Task: estimate the r²SCAN result for K$_{3}$SiTe$_{3}$ (C2/m).
Answer: bulk elastic modulus 16 GPa

Q: What does r²SCAN give for KLuTe$_{2}$ (R$\bar{3}$m)?
A: The bulk elastic modulus is 32 GPa.

Q: What does PBEsol give for MnRhNiAl (Pmmm)?
A: The bulk elastic modulus is 191 GPa.

Q: What does PET-OMat-S (machine-learned potential) give for LaNiSn (P6$_{3}$/mmc)?
A: The bulk elastic modulus is 64 GPa.